Computed values

| Compound | Symmetry | Case | Functional | Result |
|---|---|---|---|---|
| BaCeMo2O6 | P2_1, no. 4 | - | r2SCAN+U | largest atomic magnetic moment 1.60 μ_B; saturation magnetization 0.17 T; energy of the lowest non-ferromagnetic order relative to the ferromagnetic state -52 meV per magnetic atom |
| Zr2FeNiSb2 | I-42d, no. 122 | gap: HSE06, wavelength: 589, thickness: 500 | r2SCAN+rVV10 with independent particles and HSE06's gap | independent-particle electronic dielectric constant 17.23 |
| Cs5Nb2S4Br9 | Immm | - | r2SCAN+rVV10 | theoretical density 4.19 g/cm^3; signed distance to the hull of all other phases (positive above) -13 meV atom⁻¹; energy of cohesion 3.70 eV per atom |
| Na2Co2Al2O7 | P-31m, no. 162 | - | r2SCAN | net magnetization 0.0 μB per atom |
| CeIr2Ge2 | P4/nmm, no. 129 | - | PBE | theoretical density 12.06 g/cm^3; signed distance to the hull of all other phases (positive above) -42 meV atom⁻¹; energy of cohesion 6.06 eV per atom; DOS(EF) 0.78 per eV per atom |
| PdCl2 | P21/c | - | PBE | net magnetization 0.0 μB per atom |
| Cs2Co2O5 | P-3c1 | - | r2SCAN | volume 24 Å^3/atom |
| CuPN2 | P-4m2, no. 115 | - | AFQMC on the volume (against r2SCAN) | AFQMC volume correction -0.1 % |
| ScCo4Cu | F-43m, no. 216 | - | r2SCAN | net magnetization 1.0 μB per atom |
| RaPd2 | Fd-3m, no. 227 | element: H | r2SCAN | computed Eg after H filling 0.00 eV |
| Ba2BeO3 | Cmcm, no. 63 | - | HSE06 | computed Eg 4.1 eV |
| potassium manganese(II) phosphate | R-3, no. 148 | - | r2SCAN+U | ΔEf -2.5 eV per atom |
| Sr2(SeO3)(SeO4) | P2_1, no. 4 | - | r2SCAN | net magnetization 0.0 μB per atom |
| GaAl2CrO6 | Cmc2_1, no. 36 | - | r2SCAN+U | theoretical density 4.70 g/cm^3; signed distance to the hull of all other phases (positive above) 55 meV atom⁻¹ |
| Ni6GaSe2 | I4mm, no. 107 | - | r2SCAN | ΔEf -0.3 eV per atom |
| Sr2BC2N(CN2) | R3m, no. 160 | - | r2SCAN | theoretical density 2.68 g/cm^3; signed distance to the hull of all other phases (positive above) 283 meV atom⁻¹; energy of cohesion 5.80 eV per atom |